Calculated properties

Crystal & Symmetry & Case & Functional & Energy difference ΔE with respect to the I4/mcm phase [meV per atom] \\
\hline
InAlTe2 & I4/mcm, No. 140 & initial space group C2/c & PET-MAD-S 1.6 (machine-learned potential) & 0 \\